Computed values

* a-SiO2 (1.4 free OH nm⁻²), etch step (*O)2SiF2 + HF(g) + HF(g) → (*O)SiF3 + *OH + HF(g) (HF breaking the Si-O back bond, with a second HF as the proton's relay; once the site has reacted with 1 HF), central Si with r(Si–F) = 1.58, 1.58 Å and r(Si–O) = 1.59, 1.60 Å before reaction, scissile bond 1.60 Å, A_cell = 1.45 nm²: r2SCAN+rVV10 (remark: one patch of a glass that a learned potential made; one site of one small amorphous model; the surface is metastable, as it has a lower form; charges from the smooth valence density) Bader charge QB (reacting O, TS) -1.57 e, Bader charge QB (reacting Si, TS) 3.29 e